IrSn [Cmcm, no. 63] | optB86b-vdW | density of electronic states g(E) within roughly 0.4 eV on either side of the Fermi level: 0.435 states/eV per atom
Ti2Fe2RhPtAl2 [P-4m2], Ru substituting for Rh, 1 in 4 | DFT (PBEsol) | lattice parameter a: 4.193 angstrom | lattice parameter c: 5.964 angstrom | mean dopant-site bond length (CN = 8): 2.545 angstrom | volumetric strain based on volume per atom: -0.205 %
La4PtNi3 [Pmm2, no. 25] | r²SCAN+rVV10 | cell volume per atom: 23.0 Å3/atom
MgTiO3 (100) surface [P-1, no. 2], 20.1-Å-thick slab | r²SCAN+rVV10 | EA: 1.87 eV
CoI3 [R-3], sheet, 1 layer | evGW0@r²SCAN | theoretical min. direct gap: 3.077 eV
K2NiO2, (110) thin film, ~11 Å thick | DFT (PBEsol) | lattice parameter a: 5.539 angstrom | lattice parameter b: 12.62 angstrom | avg. NN distance rNN: 2.082 angstrom | distance between the outermost atomic planes: 8.275 angstrom
MoCoNi2Si5 [I-4m2, no. 119], neutral Mo-on-Co antisite (Mo(Co)), periodic cell with 45 atoms | AM05 | density of electronic states g(E) within roughly 0.4 eV on either side of the Fermi level: 0.416 states/eV per atom
CoPtNi2 (110) surface [P4mm, no. 99], 3.7-Å-thick slab | SevenNet-l3i5 (machine-learned potential) | surface energy per unit area: 1.67 J m⁻²
Rb2LiVS4 (010) surface [Fddd, no. 70], 13.0-Å-thick slab | HSE06 hybrid DFT | valence band maximum below the vacuum level: 5.63 eV
MoRu6Co3 [P3m1, no. 156] | rVV10 (remark: doubtful: it includes the strain energy of another functional's geometry) | heat of formation: 0.14 eV/atom
Li2InGaSe4 [I-4, no. 82], neutral Ga-on-Li antisite (Ga(Li)) (site 1 of 2), 40-atom simulation cell, with respect to the elemental phases | MACE-MPA-0 (machine-learned potential) | defect formation enthalpy ΔHf: 2.03 eV
TiPtAuCu [I-4m2], (100) surface, 7.8 Å film | r2SCAN meta-GGA | theoretical electronic band gap: 0.00 eV
Sr3Cu2O7 [I4/mmm, no. 139], substitutional Ba impurity at the Sr site (Ba(Sr)) (9-fold site), on 1 of 12 sublattice sites | DFT (PBEsol) | density of electronic states g(E) within roughly 0.4 eV on either side of the Fermi level: 0.589 states/eV per atom
NbMo6 (0001) surface [R-3m, no. 166], 19.1-Å-thick slab | r2SCAN meta-GGA | vacuum work function: 4.02 eV
ScPd6PbGe [P-6] | r²SCAN+rVV10 | heat of formation: -0.51 eV/atom
CsCaInBr6 (11-20) surface [P312, no. 149], 14.4-Å-thick slab | r2SCAN meta-GGA | EA: 4.13 eV